Simulation summary

Task: estimate the a collision-limit estimate on ωB97M(2)//PBE0-D3(BJ) result for the gas-phase reaction Mo(CO)5(NMe3) → Mo(CO)5 + NMe3 (remark: not checked against measurements).
Answer: log10(k∞,max/s⁻¹) at 200 °C 2.6, log10(k∞,max/s⁻¹) at 300 °C 5.3 and log10(k∞,max/s⁻¹) at 400 °C 7.2

Q: What does r2SCAN meta-GGA give for an O atom (bonded to 2 Ga and 1 Zn; 3.14 Å from the defect) at an O vacancy holding one H (charge +1; as H on metal; the missing O was bonded to 1 Ga and 2 Zn; nearest metals Zn at 1.8 Å, Zn at 2.6 Å, Ga at 3.5 Å, Zn at 3.6 Å and Zn at 3.6 Å) in amorphous InGaZnO4 (remark: not checked against measurements; a learned potential made the glass; includes a lasting rearrangement of the glass; without the cell's charged background, about 0.2 eV higher per unit of positive charge; with the core hole its sign may differ)?
A: The O 1s binding energy shift in the initial-state approximation, relative to the O mean in the pristine film is -0.04 eV and the initial-state O 1s core-level shift (CLS) from the same atom's binding energy in the pristine structure is -0.12 eV.

Q: What does r²SCAN+rVV10 give for an unsupported 5-cation-layer slab model of the (01-12) surface of α-Al<sub>2</sub>O<sub>3</sub> (corundum, R-3c) (clean slab, indexed to a 4.8 × 4.8 × 13.0 Å bulk cell) (remark: this method missed its lab check)?
A: The cation interlayer relaxation Δd_1,2 vs. bulk (counted from the higher-E<sub>vac</sub> surface) is -8.9 %, the cation interlayer relaxation Δd_2,3 vs. bulk (counted from the higher-E<sub>vac</sub> surface) is 1.7 %, the cation interlayer relaxation Δd_3,4 vs. bulk (counted from the higher-E<sub>vac</sub> surface) is 2.3 % and the cation interlayer relaxation Δd_4,5 vs. bulk (counted from the higher-E<sub>vac</sub> surface) is -9.4 %.

Q: What does optB88-vdW//r²SCAN+rVV10 give for the reaction Ru(dmbd)(CO)3 → C9H9O3Ru* + H* (by C-H scission; Ru(dmbd)(CO)3 = tricarbonyl(2,3-dimethylbutadiene)ruthenium) on pristine Pt(111) (1.07 nm² of surface per supercell) (remark: r2SCAN+rVV10 missed its lab check on barriers; its electronic state is in doubt)?
A: The ΔE<sub>TS</sub> (vs. separated reactants) is -1.77 eV.

Q: What does RPBE ΔSCF on r²SCAN+rVV10 geometries give for a Si atom (in HISi; bonded to H and I, and to O and Ir of the surface) of reacted SiH2I2 (split into HISi (on Ir and O), OH (with O from the slab, with no bond to the surface) and I (on Ir)) on Ir(111), with a quarter layer of O in fcc hollows (2×2) (coverage 0.98 per nm²) (remark: its lab check passed, but had no case like this; other products may be lower)?
A: The Si 2p3/2 core-level binding energy relative to E<sub>F</sub> (calibrated against one experimental peak) is 100.37 eV.

Q: What does ωB97M-V/SMD//B3LYP-D4 with no outer waters give for [Ni(C<sub>2</sub>H<sub>3</sub>O<sub>2</sub>)<sub>2</sub>(H<sub>2</sub>O)<sub>3</sub>] dissolved in water (distorted octahedral, triplet, ligand bound by 3 carboxyl O; ligand, in any protonation state: acetate)?
A: The orbital energy of the HOMO is -9.794 eV, the E<sub>LUMO</sub> (possibly a diffuse state) is 0.642 eV, the continuum solvation energy is -150.5 kJ/mol and the electric dipole moment is 10.25 D.

Task: estimate the vdW-DF2 result for Zn(iPr)2 adsorbed on bare Cu(111) (coverage 0.67 per nm², reacted: split into ZnC3H7 (on Cu) and C3H7 (on Cu), 1 Zn-C bond opened) (remark: the same calculation in r2SCAN+rVV10 missed its lab check; other products may be lower).
Answer: ΔE<sub>ads</sub>, reactive, from the gas phase (exothermic < 0) -0.70 eV

Q: What does scalar-relativistic LDA give for an isolated Ag⁰–Cd⁰ atom pair (lowest electronic state found, classical scattering, repulsive part of the potential, vs. center-of-mass energy) (remark: not checked against measurements)?
A: The momentum-transfer cross section at 100 eV is 5.32 Å², the momentum-transfer cross section at 300 eV is 3.42 Å², the momentum-transfer cross section at 1000 eV is 1.91 Å² and the momentum-transfer cross section at 3000 eV is 1.05 Å².